First-principles data

With GGA-PBEsol, we obtain for Gd-doped wurtzite GaN with Gd on 16.7% of cation sites ((0001) film at +2% biaxial strain, one quasi-random Ga40Gd8N48 cell, uniform polarization reversal through the layered hexagonal structure) (remark: the same calculation in r2SCAN+rVV10 missed its lab check; real films switch at far lower fields) an intrinsic coercive field from the path's steepest slope (forward) of 29.7 MV/cm and an intrinsic coercive field from the path's steepest slope (backward) of 29.9 MV/cm.